At the r²SCAN level, a Ga atom (bonded to 4 O; 2.70 Å from the defect) at an O vacancy (charge +2; the missing O was bonded to 1 In, 1 Ga and 1 Zn; nearest metals Zn at 2.3 Å, In at 2.6 Å, Ga at 2.7 Å, Zn at 3.2 Å and In at 3.4 Å) in amorphous form of InGaZnO4 (remark: not checked against measurements; a learned potential made the glass; without the cell's charged background, about 0.2 eV higher per unit of positive charge; with the core hole its sign may differ) shows a Ga 1s binding energy shift in the initial-state approximation, relative to the Ga mean in the pristine film of -0.38 eV and a ΔE_B(Ga 1s, initial state) with respect to the same site in the defect-free cell of 0.06 eV.